{"formula": "Ga2GeO5", "sg": "C2/m, #12", "xc": "HSE06 hybrid DFT", "computed least direct gap [eV]": 4.65}
{"formula": "MnPo", "sg": "F-43m, #216", "xc": "HSE06 hybrid DFT", "computed least direct gap [eV]": 2.18}
{"formula": "Pb2ZrTiO6", "sg": "I4mm", "xc": "HSE06 hybrid DFT", "computed least direct gap [eV]": 3.95, "density [g/cm³]": 7.93, "energy above competing phases [meV/atom]": 41}
{"formula": "Cu2Ge2Te3", "sg": "R-3m, #166", "xc": "HSE06 hybrid DFT", "computed least direct gap [eV]": 1.16}
{"formula": "Co3Ga3O8", "sg": "R-3m", "xc": "HSE06 hybrid DFT", "computed least direct gap [eV]": 3.22, "computed band gap with spin-orbit coupling [eV]": 3.19}
{"formula": "tetradymite-type Bi2Te2Se", "sg": "R-3m, #166", "xc": "rev-vdW-DF2", "computed least direct gap [eV]": 0.13, "experimental value": "band gap = 0.3 eV (n-type)"}
{"formula": "NaAlGe5", "sg": "P1, #1", "xc": "HSE06 hybrid DFT", "computed least direct gap [eV]": 1.09}
{"formula": "strontium lanthanum aluminate", "sg": "P21/c, #14", "xc": "HSE06 hybrid DFT", "computed least direct gap [eV]": 6.11, "density [g/cm³]": 5.31, "energy above competing phases [meV/atom]": 23, "experimental value": "SrLaAlO4 (tetragonal, I4/mmm): density = 5.93 g/cm³"}